DFT results

Q: What does r2SCAN give for K2Zn3RuF12 (space group R-3m)?
A: The calculated direct gap Eg^dir is 0.80 eV.

Q: What does r2SCAN give for V3AcO9 (space group C2221)?
A: The average atomic basin volume of actinium from Bader analysis is 22.3 Å3, the average atomic basin volume of vanadium from Bader analysis is 7.7 Å3 and the average atomic basin volume of oxygen from Bader analysis is 18.6 Å3.

Q: What does r²SCAN+U give for Fe3TeO8 (space group P2)?
A: The formation enthalpy is -1.41 eV atom⁻¹.

Q: What does r2SCAN give for Co2VSc2 (space group C2/c)?
A: The local magnetic moment on Sc is -0.06 μ_B, the local magnetic moment on V is -0.65 μ_B and the local magnetic moment on Co is 0.59 μ_B.